At the r2SCAN level, Ta5Si3N (space group P63/mcm) shows a computed E$_{gap}$ of 0.0 eV.
According to DD-r2SCANH with spin-orbit coupling, MgZnO2 (space group I-42d) has a computed E$_{gap}$ of 5.2 eV. Experiment gives Mg0.5Zn0.5O (alloy) a band gap of 4.5 eV (film).
At the DD-r2SCANH level, MgAlO(BO3) (space group Pnma) shows a computed E$_{gap}$ of 8.6 eV.
At the r2SCANh level, wulfenite (PbMoO$_4$) (space group I4$_1$/a, no. 88) shows a computed E$_{gap}$ of 3.7 eV.
According to HSE06, triclinic Ag$_4$Mo$_5$O$_{17}$ (space group P$\bar{1}$, no. 2) has a computed E$_{gap}$ of 3.3 eV.
According to r2SCAN+rVV10, hexagonal CaNb$_6$Sn$_6$ (space group P6/mmm, no. 191) has a computed E$_{gap}$ of 0.0 eV.
At the HSE06 level, orthorhombic Sr$_4$Zr$_3$O$_{10}$ (space group Fmm2, no. 42) shows a computed E$_{gap}$ of 4.8 eV.
At the HSE06 level, Ti2VO5 (space group C2/c) shows a computed E$_{gap}$ of 1.3 eV.